Simulation summary

CuInP2S6-type monolayer of CuGaP2Se6 at the transition state of uniform polarization reversal, the polar form is taken with its dipole pointing up, doped by two symmetric gates, carriers at 300 K, atoms held fixed
functional: r2SCAN+rVV10
remark: not checked against measurements
electronic free energy relative to its polar form with 10×10¹³ holes per cm²: -73.88 meV per 10-atom cell
electronic free energy relative to its polar form with 3×10¹³ holes per cm²: 35.47 meV per 10-atom cell
electronic free energy relative to its polar form with 1×10¹³ holes per cm²: 71.23 meV per 10-atom cell
electronic free energy relative to its polar form with no carriers: 89.82 meV per 10-atom cell
electronic free energy relative to its polar form with 1×10¹³ electrons per cm²: 90.09 meV per 10-atom cell
electronic free energy relative to its polar form with 3×10¹³ electrons per cm²: 86.83 meV per 10-atom cell

zinc-blende SiGe, Mn atom occupying a Si lattice site, an ordered alloy, charge +1, spin 1, about Td symmetry, nucleus: Si with 4 Ge at 2.40 Å, 6.79 Å from the atom with the most spin, mean of 12 alike
functional: HSE06 hybrid DFT
remark: may be spin-contaminated; the isotropic part lacks core polarization
isotropic ²⁹Si hyperfine coupling a: -0.44 MHz
axial ²⁹Si hyperfine coupling b (A∥ = a + 2b): 0.19 MHz

In-Ga-Zn oxide (amorphous, 3:2:1 metal atomic ratio), O atom (bonded to 3 In at 2.07 to 2.15 Å), undefected host, quenched structure no. 3
functional: r2SCAN with semicore states
remark: such values missed their lab check; a learned potential made the glass
quadrupole coupling C_Q of ¹⁷O: 4.18 MHz

interstitial H near the interface of Si<sub>3</sub>N<sub>4</sub> on the polar faces of GaN, 5.0 Å from interface 1 into the amorphous Si<sub>3</sub>N<sub>4</sub> layer, Ga-polar GaN(0001) in contact with a-Si<sub>3</sub>N<sub>4</sub>, +1 charge state bonded to 1 N, -1 charge state bonded to 1 Si
functional: HSE06 hybrid DFT
remark: one site in one model; a metastable level; this method missed its lab check
transition level above valence band of GaN (0/-1): 1.41 eV
transition level below conduction band of GaN (0/-1): 1.80 eV
transition level above valence band of amorphous Si3N4 (0/-1): 1.03 eV
transition level below conduction band of amorphous Si3N4 (0/-1): 3.42 eV

the gas-phase ligand exchange YCp3 + AlH3 → YHCp2 + AlH2Cp
functional: collision-limit rate theory on PBE0-D3(BJ)//ωB97X-D3(BJ)
remark: not checked against measurements; no saddle was found, and the real rate may be far lower
log10 of an upper bound on the rate constant in cm³ molecule⁻¹ s⁻¹ (100 °C, high-pressure limit): -18.1
log10 of an upper bound on the rate constant in cm³ molecule⁻¹ s⁻¹ (200 °C, high-pressure limit): -15.4
log10 of an upper bound on the rate constant in cm³ molecule⁻¹ s⁻¹ (300 °C, high-pressure limit): -13.6
log10 of an upper bound on the rate constant in cm³ molecule⁻¹ s⁻¹ (400 °C, high-pressure limit): -12.4

rhombohedral LaAlO<sub>3</sub> in R-3c, N atom occupying an O lattice site, overall spin moment 1 μB when the defect charge is +4, 0 μB when it is +3
functional: HSE06 hybrid DFT
remark: it has rearranged away from the named sites; from an extrapolated curve; such values missed their lab check
relaxation energy (charge +4, from the geometry of charge +3): 1.32 eV
Huang Rhys factor (charge +4, from the geometry of charge +3): 37

wurtzite AlN in P6<sub>3</sub>mc, K atom occupying an Al lattice site, overall spin moment 0 μB when the defect charge is 0, 1 μB when it is -1
functional: r2SCAN meta-GGA
remark: the spin is unsure; may be a broken-symmetry spin state; the carrier changes its orbital on the way; such barriers missed their lab check, and real ones can be far lower
Marcus capture barrier (hole capture at charge -1): 0.17 eV

SiH<sub>2</sub>I<sub>2</sub>(ads) → SiH<sub>2</sub>I(ads) + I(ads) on Si-terminated CoSi<sub>2</sub>(111), PF<sub>3</sub>-precovered at 1.8 nm⁻², surface cell area 1.12 nm²
functional: harmonic transition-state theory on optB88-vdW//rev-vdW-DF2
remark: the same calculation in rev-vdW-DF2 missed its lab check on clean surfaces' barriers
log10 of the forward rate constant in s⁻¹ (200 °C): 5.7
log10 of the forward rate constant in s⁻¹ (300 °C): 6.8
log10 of the forward rate constant in s⁻¹ (400 °C): 7.6
log10 of the backward rate constant in s⁻¹ (300 °C, per site at unit coverages): -0.9

a-GaZnO (Ga:Zn = 2:1), O atom (neighbours Ga at 1.84 Å (which has 4 O), Ga at 1.87 Å (4 O), Zn at 1.99 Å (3 O); 3.4 Å from the defect) at an O vacancy (charge +1; the missing O was bonded to 2 Ga and 2 Zn; nearest metals Zn at 1.8 Å, Zn at 1.8 Å, Ga at 2.1 Å, Ga at 2.4 Å and Ga at 3.5 Å)
functional: LAK on r2SCAN geometries
remark: a learned potential made the glass; this form is never the stable one in HSE06
net s spin on the atom (in its PAW sphere): 0.005 electrons
net p spin on the atom (in its PAW sphere): 0.038 electrons

amorphous In<sub>2</sub>O<sub>3</sub>, In atom (bonded to 6 O at 2.06 to 2.44 Å) (the higher in coupling of 2 such), undefected host, quenched structure no. 6
functional: LAK on r2SCAN geometries
remark: such values missed their lab check, which had only other elements; a learned potential made the glass
quadrupole coupling C_Q of ¹¹⁵In: 176 MHz

Zn(C<sub>2</sub>H<sub>5</sub>)<sub>2</sub> adsorbed on N(CH<sub>3</sub>)<sub>2</sub>-precovered Mo(110) with 3.6 N(CH<sub>3</sub>)<sub>2</sub> per nm², surface cell area 1.12 nm²
functional: r2SCAN+rVV10//rev-vdW-DF2
remark: the same calculation in rev-vdW-DF2 missed its lab check on clean surfaces; the layer rearranges into a higher form than its reference, and a lower one may exist; an adsorbed state may be short-lived
adsorption energy (negative if bound): -0.83 eV

Ta at the Mo(110)/Ti(0001) coincidence interface, one impurity atom per 1.05 nm², near-coincidence match of 15:14 surface cells, in-plane rotation 0.4°, misfit accommodated by straining the titanium 1.4% and -0.6%
functional: GGA-PBEsol
remark: the same calculation in r2SCAN missed its lab check; an idealized interface, with no sites tried inside the Ti; the partner has distorted
Rice-Wang change in the work of separation per solute atom (negative if embrittling) (solute on the Mo fracture surface): -0.12 eV

hydroxylated α-Al2O3(0001), with 15.3 bridging OH per nm², band of the symmetric Si-C stretch of CH3 bonded to Si (one mode per cell) at the reacting site after the step O-H* + SiMe3(NMe2) → O-SiMe3* + HNMe2, 1.4 nm² cell
functional: GGA-PBEsol
remark: not checked against measurements; the product may have lower forms
infrared intensity (per cell, field normal to the surface): 0.9 km/mol

Al<sub>7</sub>BN<sub>8</sub> in Cm, Cr atom occupying an Al lattice site, ordered alloy, Wyckoff position 4b, coordinated by 4 N at an average distance of 1.90 Å
functional: r2SCAN meta-GGA
distance from the Cr atom to its nearest neighbour, N (charge 0): 1.93 Å
displacement of the Cr atom from the lattice site (charge 0): 0.12 Å
distance from the Cr atom to its nearest neighbour, N (charge -1): 2.03 Å
displacement of the Cr atom from the lattice site (charge -1): 0.22 Å

a-InZnO (In:Zn = 1:1), H atom (of a hydroxyl; nearest O at 1.002 and 1.64 Å; its O has Zn at 2.08 Å (which has 4 O), In at 2.25 Å (5 O), In at 2.39 Å (6 O)) at interstitial H (charge -1; as a hydroxyl; nearest metals In at 2.6 Å, Zn at 2.6 Å, In at 2.6 Å, In at 2.9 Å and Zn at 2.9 Å)
functional: HSE06 on r2SCAN geometries
remark: such values missed their lab check, which had only other elements; a learned potential made the glass; metals trap two of the electrons, and in HSE06 such forms are almost never as stable as charge +1; includes a lasting rearrangement of the glass
quadrupole coupling C_Q of ²H: 0.187 MHz
field-gradient asymmetry η: 0.02

the reaction Ni(tmeda)* → Ni(CH3N(CH2)CH2CH2N(CH3)CH3)* + H* on Al-terminated Ni2Al3(10-11), tmeda: tetramethylethylenediamine
functional: harmonic transition-state theory on rev-vdW-DF2
remark: this method missed its lab check on barriers
log10 of the forward rate constant in s⁻¹ (200 °C): -0.3
log10 of the forward rate constant in s⁻¹ (300 °C): 2.0
log10 of the forward rate constant in s⁻¹ (400 °C): 3.6
log10 of the backward rate constant in s⁻¹ (300 °C, per site at unit coverages): -1.5

wurtzite ZnO in P63mc, Ag on Zn's site next to F on O's site, charge +1, spin 1/2, about Cs symmetry, nucleus: F with 3 Zn at 2.08 to 2.11 Å, part of the defect, 2.58 Å from the atom with the most spin
functional: r2SCAN on HSE06 geometries
net spin on the atom (in its Voronoi cell): -0.002 electrons

elementary step SiClI* + * → SiCl* + I* on Mo<sub>5</sub>Si<sub>3</sub>(110) with Si termination
functional: harmonic transition-state theory on r2SCAN+rVV10//rev-vdW-DF2
remark: the same calculation in rev-vdW-DF2 missed its lab check on barriers
log10 of the forward rate constant in s⁻¹ (200 °C): 9.0
log10 of the forward rate constant in s⁻¹ (300 °C): 9.6
log10 of the forward rate constant in s⁻¹ (400 °C): 10.0
log10 of the backward rate constant in s⁻¹ (300 °C, per site at unit coverages): 3.7

rutile TiO<sub>2</sub> with 2 Ti replaced by In and 2 interstitial hydrogen in a supercell of 8 formula units, lowest arrangement found, stress-free, space group Pm, the ideal rutile cell's axes a ≤ b, single domain at 0 K and fixed strain
functional: r2SCAN+rVV10 with PBEsol's Born charges and ε∞
remark: this method missed its lab check; another form of the cell is lower in this method; the cell is polar, so this may be a frozen ferroelectric's response; undoped rutile TiO2 comes out much too soft
permittivity between fields of ±1 MV/cm (along b): 74.7
polarization induced by 1 MV/cm (along b, in the stiffer sense): 5.57 μC/cm²
energy density stored at 1 MV/cm (along b, in the stiffer sense): 2.66 J/cm³
polarization induced by 1 MV/cm (along b, in the softer sense): 7.49 μC/cm²
energy density stored at 1 MV/cm (along b, in the softer sense): 3.89 J/cm³

rearranged OH-terminated amorphous Ta<sub>2</sub>O<sub>5</sub> after adsorption of 6.3 HCl/nm², removal of one surface atom as H2O(g), 1.27 nm² surface cell
functional: RPBE//r2SCAN+rVV10
remark: not checked against measurements; a rebuilt layer, which a real surface needn't reach; an upper bound; one patch of a glass that a learned potential made; the starting surface has a lower form
removal energy (at the easiest site found, with any ligands taken from the surface): 0.16 eV

AlAs in F-43m, recoiling As atom, bonded to 4 Al, 144-atom cell at 0 K, kicked about 3° off [100], 52° from pointing at a bonded neighbour, on a line that passes 1.9 Å from the Al atom 4.3 Å ahead, one trajectory after a recoil of 13.1 eV
functional: HSE06 on r2SCAN geometries
remark: not checked against measurements
energy stored in the relaxed damage: 5.66 eV

amorphous InGaZnO<sub>4</sub> generated with a cooling rate of 3 K/ps, O atom (bonded to 2 Ga and 1 Zn; 2.89 Å from the defect) at an O vacancy (charge +2; the missing O was bonded to 1 In and 1 Ga; nearest metals In at 2.3 Å, Zn at 2.9 Å, Ga at 3.1 Å, In at 3.2 Å and In at 3.3 Å)
functional: LAK on r2SCAN geometries
remark: such values missed their lab check; a learned potential made the glass; includes a lasting rearrangement of the glass
quadrupole coupling C_Q of ¹⁷O: 4.92 MHz

SiHCl<sub>3</sub>(ads) → SiHCl<sub>2</sub>(ads) + Cl(ads) on Si-terminated NiSi<sub>2</sub>(111), PF<sub>3</sub>-precovered at 1.7 nm⁻², surface cell area 1.15 nm²
functional: harmonic transition-state theory on RPBE//rev-vdW-DF2
remark: an adsorbed state may be short-lived; DFT didn't follow the whole path
log10 of the backward rate constant in s⁻¹ (300 °C, per site at unit coverages): -2.6

transition state of the gas-phase ligand exchange Ta(CH<sub>3</sub>)<sub>3</sub>Cl<sub>2</sub> + SiH<sub>3</sub>N(CH<sub>3</sub>)<sub>2</sub> → Ta(N(CH<sub>3</sub>)<sub>2</sub>)(CH<sub>3</sub>)<sub>2</sub>Cl<sub>2</sub> + SiH<sub>3</sub>CH<sub>3</sub>, S = 0 pathway
functional: ωB97X-D3(BJ)
Si-C distance (forming bond): 2.14 Å
Si-C Mayer bond order (forming bond): 0.62

a-GaZnO (Ga:Zn = 1:5), Zn atom (bonded to 4 O; 3.48 Å from the defect) at interstitial H (charge -1; as H on metal; nearest metals Zn at 1.6 Å, Zn at 1.7 Å, Zn at 3.1 Å, Zn at 3.5 Å and Ga at 3.5 Å)
functional: r2SCAN meta-GGA
remark: not checked against measurements; a learned potential made the glass; usually not the lowest form at this charge; includes a lasting rearrangement of the glass; without the cell's charged background, about 0.2 eV higher per unit of positive charge; with the core hole its sign may differ
initial-state Zn 1s binding-energy shift (relative to its element's mean in the defect-free film): 0.20 eV
initial-state Zn 1s binding-energy shift (relative to the same atom without the defect): -0.12 eV

a-InGaO (In:Ga = 1:5), O atom (of those within 4 Å) whose 1s level changes most at an O vacancy (charge +2)
functional: LAK with a full core hole on r2SCAN geometries
remark: such values missed their lab check; a learned potential made the glass; some sites aren't minima in HSE06; most sites include a lasting rearrangement of the glass
shift of the onset of the O K-edge absorption (relative to the same atom without the defect, highest of 38 sites): 0.90 eV
scatter (1σ) of the shift of the onset of the O K-edge absorption (over 38 sites): 0.75 eV
shift of the onset of the O K-edge absorption (relative to the same atom without the defect, mean over the 4 sites where it's bonded to 2 Ga): -1.36 eV
shift of the onset of the O K-edge absorption (relative to the same atom without the defect, mean over the 20 sites where it's bonded to 3 Ga): 0.25 eV
shift of the onset of the O K-edge absorption (relative to the same atom without the defect, mean over the 4 sites where it's bonded to 2 In and 2 Ga): 0.21 eV
shift of the onset of the O K-edge absorption (relative to the same atom without the defect, mean over the 6 sites where it's bonded to 1 In and 2 Ga): -0.41 eV

In-Ga-Zn oxide (amorphous, 3:1:1 metal atomic ratio), O atom (bonded to 1 In and 3 Ga at 1.91 to 2.33 Å), undefected host, quenched structure no. 8
functional: LAK on r2SCAN geometries
remark: such values missed their lab check; a learned potential made the glass
quadrupole coupling C_Q of ¹⁷O: 3.21 MHz

reaction Ru(PhEt)(chd)* → Ru(chd)* + PhEt* on Ru(10-15) precovered with 5.9 O per nm², 1.69 nm² cell, PhEt: ethylbenzene, chd: 1,3-cyclohexadiene
functional: harmonic transition-state theory on optB88-vdW//rev-vdW-DF2
remark: the same calculation in rev-vdW-DF2 missed its lab check on clean surfaces' barriers; the layer rearranges into a higher form than its reference, and a lower one may exist; the search may have missed a lower arrangement of the layer; may be too fast, as any rise to the separated fragments isn't counted
log10 of the reaction probability per collision from the gas (300 °C, if the layer doesn't block it): 0.0

bare Rh(111) substrate, ordered monolayer of the sulfonic acid C8H18O3S (R-SO3H → RSO3* + ½ H2, R = octyl), packing density 3.22 molecules/nm², 1 per supercell
functional: optB88-vdW on rev-vdW-DF2 geometries
remark: not checked against measurements
reaction energy per molecule (from the uncoated surface and the gas, negative if favourable): -1.96 eV

single silicon atom adsorbed on a suspended MoSi<sub>2</sub>N<sub>4</sub> monolayer
functional: r2SCAN+rVV10 + spin-orbit coupling
remark: such values missed their lab check
transition level above valence band (+1/0): 0.37 eV
transition level below conduction band (+1/0): 1.53 eV
transition level relative to the vacuum level (+1/0): -5.10 eV
transition level above valence band (0/-1): 2.03 eV
transition level below conduction band (0/-1): -0.13 eV
transition level relative to the vacuum level (0/-1): -3.44 eV

hydroxylated m-HfO<sub>2</sub>(001) slab with 7.6 bridge-bonded OH per nm² of surface, surface O atom (bonded to 2 Hf, and to Hf of the adsorbate; 0.1 Å below the adsorbate-free surface's top heavy atom; O-Hf 2.07 to 2.14 Å, O-adsorbate Hf 2.02 Å; one of 2 alike) beside the adsorbed product of the step O-H* + (O)2Hf(NEtMe)2* → (O)3Hf(NEtMe)* + HNEtMe (earlier: Hf(NEtMe)4 binds at O-H and loses NEtMe as HNEtMe, then the grafted group loses NEtMe as HNEtMe to another O-H), 0.95 nm⁻² coverage
functional: r2SCAN on r2SCAN+rVV10 geometries
remark: the product may have lower forms
Bader charge of O (ground state): -1.28 e
Bader charge of O (with the core hole, counting its charge): -0.78 e
range of the initial-state O 1s shifts over the like atoms (highest less lowest): 0.18 eV

a single Rh adatom at an A step (with a square microfacet) of Hf(0001)
functional: transition-state theory on PBEsol
remark: the same calculation in r2SCAN+rVV10 missed its lab check on barriers
rate per path of descending the step by a hop (25 °C): 0.017 s⁻¹
rate per path of descending the step by a hop (100 °C): 12 s⁻¹
rate per path of descending the step by a hop (250 °C): 21000 s⁻¹
rate per path of descending the step by a hop (400 °C): 1.3e+06 s⁻¹